Simulation summary

Within r2SCAN, Fe(OH)2F [C2, no. 5] is found to have a magnetic moment per atom of 0.00 μ_B/atom. Lu5Al3O12 [Ia-3d, no. 230] was studied in HSE06, where its magnetic moment per atom equals 0.00 μ_B/atom. Within HSE06, Cs2MoO4 [Fd-3m, no. 227] is found to have a magnetic moment per atom of 0.00 μ_B/atom. Ba2Ni3F15 [P1, no. 1] was studied in r2SCAN+U (remark: the magnetic order is undecided), where its magnetic moment per atom equals 0.05 μ_B/atom.